{"compound": "MgCu2-type ScAl₂", "system": "at the lattice parameters of UAl₂", "method": "r²SCAN", "calculated band gap [eV]": 0.00, "experiment": "unstrained ScAl2 (C15 (Cu2Mg type), Fd-3m): band gap = 0 eV (a metal, no gap)"}